{"compound": "CuAl2", "space_group": "I4/mcm", "system": "free-standing 1.12 nm thick (101) film, 18 atomic layers, both faces Al-terminated and cut 0.34 Å above the next Cu layer, with 4.3 N atoms/nm² adsorbed in an ordered layer on the top face", "method": "r²SCAN", "remark": "not checked against measurements; partly reconstructed from the ideal cut; for the clean film: partly reconstructed from the ideal cut", "adsorption energy per N atom (against ½ N2, negative if bound, without zero-point energy) [eV]": -0.87}